formula	symmetry	case	method	remark	substitution energy E_sub [eV]
Sr-Ca-Zn compound Sr5CaZn6	C2/m, #12	Hf(Sr) center (site 3 of 3), on 1 of 15 sublattice sites	r²SCAN+SOC	doubtful: it includes the strain energy of another functional's geometry	0.6
wurtzite BeO	-	Si(Be) center, on 1 of 24 sublattice sites	PET-OMat-S (machine-learned potential)	-	6.9
Ag2ZnIn	I4/mmm	Au substituting for Ag, 1 in 16	PET-OMat-S (machine-learned potential)	-	-0.3
ordered BeZnS1.6Te0.4	Cm, #8	Cu(Zn) center (site 3 of 5), on 1 of 10 sublattice sites	PBEsol	-	0.7
MoSi2-type AlCr2	-	substitutional vanadium on the aluminum site, on 1 of 9 sublattice sites	MACE-MPA-0 (machine-learned potential)	-	0.3
Pb3O4 (lead oxide)	Pbam, #55	Hf(Pb) center (site 1 of 2), on 1 of 12 sublattice sites	LDA	doubtful: it includes the strain energy of another functional's geometry	-7.2
Hf2Zr5TaN8 (hafnium zirconium tantalum nitride)	P1, #1	O(N) center (site 8 of 8), on 1 of 16 sublattice sites	PBEsol	-	-1.6
ZnBF5	C2/c	Au substituting for Zn, 1 in 4	PET-OMat-S+D3(BJ) (machine-learned potential)	-	4.8